Calculated properties

formula	symmetry	case	functional	remark	result
HfZr2N4	Imma	-	PBEsol	-	calculated band gap 0.57 eV
SrCu2Ga	R-3m, no. 166	(11-20)-oriented surface, 6.3 Å thick layer	PBEsol	-	work function 3.51 eV
TaMoN2	P-3m1	-	PBE+rVV10L	doubtful: it includes the strain energy of another functional's geometry	energy of formation -0.78 eV/atom
ZnCd2Hg3S3Te3	Cm, no. 8	(010)-oriented surface, 19.5 Å thick layer	r2SCAN	-	mean distance to the nearest neighbour 2.527 Å; distance between the film's outermost nuclei 18.11 Å; shortest distance between two atoms 2.323 Å
WAl12	Im-3	(001) surface, 7.6 Å film	PBE	-	work function 4.06 eV
GaAlN2	Pmn21, no. 31	As atom occupying a N lattice site (next to 1 Al and 3 Ga), site fraction 1/16	SCAN	doubtful: it includes the strain energy of another functional's geometry	substitution energy 4.08 eV
CdCaAsCl	P-6m2	-	PBE	-	volume 29.4 Å³/atom
VCoSi	Pnma, no. 62	(100)-oriented surface, 8.8 Å thick layer	BLYP	-	work function 4.48 eV